Simulation summary

At the r2SCAN level, Pb5Cd3O8 (Imm2) shows an electron effective mass of 0.48 m_e. According to WC, calcite (CaCO3) (+0.75% shear strain between [1-100] and [0001]) (remark: doubtful) has an electron effective mass of 2.15 m_e.